Computed values

A defect pair of aluminum substituting for hafnium and sulfur substituting for oxygen in m-HfO2 (charge +3, at a 3-fold site of O, C1 symmetry, local vibrational mode: the highest of 2, mainly a stretch of O-S) was studied in DFT-r2SCAN (remark: its lab check passed, but had no case like this), where its harmonic wavenumber equals 939 cm-1, its harmonic wavenumber (³⁴S in place of ³²S at the defect's S) equals 931 cm-1 and its harmonic wavenumber (¹⁸O in place of ¹⁶O at an O 1.56 Å from the defect's S) equals 903 cm-1.
The band of the Hf-Cl stretch of Cl bonded to Hf (one mode per cell) at the reacting site after the step HfCl4 → HfCl3* + Cl* on (2×1)-O on W(110), 0.5 ML, threefold hollow adsorption (cell area 1.1 nm²) was studied in DFT-PBEsol (remark: such values missed their lab check in r2SCAN+rVV10; the product may have lower forms), where its harmonic wavenumber equals 374 cm-1.
Within r2SCAN+rVV10, the band of the bend of CH bonded to two C and two Ta (mixed with the skeletal bend at CH bonded to two C and two Ta; the 8th highest in wavenumber of 9 such; one mode per cell) at the reacting site after the step RuCp2 → Ru(C5H5)* + C5H5* on Ta(110) with no preadsorbed species (cell area 1.2 nm²) (remark: such values missed their lab check in r2SCAN+rVV10; the product may have lower forms) is found to have a harmonic wavenumber of 767 cm-1.
The band of the In-O stretch of OH bonded to Al and In (mixed with the bend of OH bonded to Al and In; the higher in wavenumber of 2 such; one mode per cell) at the reacting site before the step O-H* + O-AlMe2* → (O)2AlMe* + CH4 (earlier: AlMe3 monomer binds at O-H and loses Me as CH4) on a-InGaZnO4 surface at a coverage of 6.9 OH/nm² (cell area 1.2 nm²) was studied in DFT-PBEsol (remark: such values missed their lab check in r2SCAN+rVV10; one small patch, and a learned potential made the glass), where its harmonic wavenumber equals 396 cm-1.
The band of the O-H stretch of weakly hydrogen-bonded OH bonded to Si (one mode per cell) at the reacting site after the step O-H* + Ru(EtCp)(dmpd) → O-Ru(dmpd)* + EtCpH (dmpd = 2,4-dimethylpentadienyl) on low-cristobalite SiO2(101) (single-silanol coverage: 4.9 nm⁻²) (cell area 1.6 nm²) was studied in rev-vdW-DF2 (remark: such values missed their lab check in r2SCAN+rVV10; the product may have lower forms), where its harmonic wavenumber equals 3240 cm-1.
Within DFT-r2SCAN, a defect pair of the hydrogen interstitial and the hydrogen interstitial in tetragonal SnO (charge 0, C4v symmetry, local vibrational mode: the highest of 3, mainly a stretch of H-H) is found to have a harmonic wavenumber of 4067 cm-1 and a harmonic wavenumber (D in place of H at both of the defect's H) of 2877 cm-1.
Within RPBE at r2SCAN's lattice, a defect pair of aluminum substituting for silicon and a carbon interstitial in 4H-SiC (4H polytype, charge +3, Cs symmetry, local vibrational mode: the highest of 7 found about its light atoms, an asymmetric C-C-C stretch) (remark: further local modes may be missing) is found to have a harmonic wavenumber of 1640 cm-1.
Within DFT-PBEsol, the band of the Mo-Cl stretch of Cl bonded to Mo (the lower in wavenumber of 2 such; one mode per cell) at the reacting site after the step O-MoCl4* + H2O → O-MoCl3(OH)* + HCl (earlier: MoCl5 binds at O-H and loses Cl as HCl) on hydroxylated α-Al2O3(0001), with 15.3 bridging OH per nm² (1.4 nm² cell) (remark: such values missed their lab check in r2SCAN+rVV10; the product may have lower forms; less sure, as it couples to atoms that were held) is found to have a harmonic wavenumber of 310 cm-1.
Interstitial N next to interstitial N in wurtzite AlN in P63mc (charge -1, C1 symmetry, local vibrational mode: the 2nd highest of 3 found about its light atoms, mainly a stretch of N-N) was studied in HSE06 at r2SCAN's lattice (remark: the defect has a further local mode, which wasn't calculated), where its harmonic wavenumber equals 1178 cm-1.
Within r2SCAN+rVV10, the band of the umbrella of CH3 bonded to C (mixed with the wag of CH2 bonded to C and N; one mode per cell) at the reacting site after the step Ge-H* + Hf(NEtMe)4 → Ge-NEtMe* + HfH(NEtMe)3 on hydrogen-terminated germanium (100)-(2×1) with one hydrogen atom at each end of every dimer (cell area 1.3 nm²) (remark: the product may have lower forms) is found to have a harmonic wavenumber of 1385 cm-1.
Within PBEsol at r2SCAN's lattice, a defect pair of nitrogen substituting for oxygen and silicon substituting for yttrium in cubic Y2O3 in Ia-3, cubic (charge +1, C1 symmetry, local vibrational mode: the 2nd highest of 5) (remark: its lab check passed, but had no case like this) is found to have a harmonic wavenumber of 728 cm-1.
Within r2SCAN+rVV10, the band of the symmetric Si-Cl stretch of Cl bonded to Si (mixed with the Si-Si stretch of Si bonded to three Cl and Si; motion of the slab's own bonds; one mode per cell) at the reacting site after the step SiCl2(g) + Cl* → SiCl3* (at a surface Si atom) on Si(001)-(2×1) surface covered with adsorbed chlorine (cell area 2.4 nm²) (remark: the product may have lower forms; less sure, as it couples to atoms that were held) is found to have a harmonic wavenumber of 397 cm-1.
Within DFT-PBEsol, the band of the antisymmetric Ag-N stretch of N bonded to two Ag and two C (mixed with the torsion of CH3 bonded to N; skeletal bend at N bonded to two Ag and two C; one mode per cell) at the reacting site after the step SiMe3(NMe2) → SiMe3* + NMe2* on Ag(111) with no preadsorbed species (cell area 1.2 nm²) (remark: such values missed their lab check in r2SCAN+rVV10; the product may have lower forms) is found to have a harmonic wavenumber of 335 cm-1.
Within DFT-r2SCAN, a defect pair of hafnium substituting for aluminum and nitrogen substituting for oxygen in rhombohedral LaAlO3 (charge 0, C1 symmetry, local vibrational mode: the only one found about its light atoms, an asymmetric Al-N-Hf stretch) (remark: its lab check passed, but had no case like this; the structure changed as it relaxed) is found to have a harmonic wavenumber of 970 cm-1 and a harmonic wavenumber (¹⁵N in place of ¹⁴N at the defect's N) of 946 cm-1.
Within DFT-r2SCAN, N on O's site next to Si on Ga's site in beta-Ga2O3 in C2/m (charge 0, at a 4-fold site of O and a 4-fold site of Ga, Cs symmetry, local vibrational mode: the highest of 4, shared by the defect's N and Si) (remark: its lab check passed, but had no case like this) is found to have a harmonic wavenumber of 932 cm-1, a harmonic wavenumber (³⁰Si in place of ²⁸Si at the defect's Si) of 926 cm-1 and a harmonic wavenumber (¹⁵N in place of ¹⁴N at the defect's N) of 912 cm-1.
Within r2SCAN+rVV10, the band of the umbrella of CH3 bonded to N (6 modes per cell) at the reacting site after the step N-H* + Hf(NMe2)4 → N-Hf(NMe2)3* + HNMe2 on β-Si3N4(10-10) with 4.5 NH2 and 4.5 NH per nm² (1.3 nm² cell) (remark: such values missed their lab check in r2SCAN+rVV10; the product may have lower forms) is found to have a harmonic wavenumber (intensity-weighted mean) of 1429 cm-1 and a harmonic wavenumber with D in place of H of 1069 cm-1.